DFT results

Compound; System; Method; Remark; Result
a-SiO2 slab with 4.1 surface OH per nm²; "reaction O-[C6H15Si]* + MoCl5 → O-MoCl4* + [C6H15Si]Cl at a full inhibitor layer of butyl(dimethylamino)dimethylsilane (bound by SiMe2(nBu)(NMe2) + H* → SiC6H15* + C2H7N; 2.1 per nm²), 1.45 nm² supercell, gas pressure 10 Pa"; transition-state theory on optB88-vdW//r2SCAN+rVV10; "not checked against measurements; an unconfirmed saddle; one patch of a glass that a learned potential made; the separated products may be too high; the slab has a lower form; with estimated vibrations"; "log10 of the site-normalised net rate (s⁻¹) at 250 °C, parallel reactions not considered -15.5; log10 of the site-normalised net rate (s⁻¹) at 400 °C, parallel reactions not considered -12.2; log10 of the site-normalised net rate (s⁻¹) at 550 °C, parallel reactions not considered -10.0"
amorphous Si3N4 with 4.3 NH2 and 4.3 NH per nm²; "reaction Ru(dmbd)(CO)3 → Ru(dmbd)(CO)2* + CO (Ru(dmbd)(CO)3 = tricarbonyl(2,3-dimethylbutadiene)ruthenium) at a full inhibitor layer of acetylacetone (enol) (bound by Hacac + NH2* → C5H7O2* + NH3; 3.4 per nm²), less one molecule per cell,, 1.16 nm² cell, gas at 10 Pa"; transition-state theory on ωB97M-V//r2SCAN+rVV10; "not checked against measurements; a higher saddle may lie on the way; a spectator ligand has slipped on or left its metal; from a constrained structure, not a true saddle; its edge-sharing tetrahedra may be unusually reactive; one patch of a glass that a learned potential made; the constraint may raise the top; the slab has a lower form; the true top may be higher; with estimated vibrations"; "log10 of the site-normalised net rate (s⁻¹) at 150 °C, parallel reactions not considered -33.1; log10 of the site-normalised net rate (s⁻¹) at 250 °C, parallel reactions not considered -26.8; log10 of the site-normalised net rate (s⁻¹) at 350 °C, parallel reactions not considered -22.6"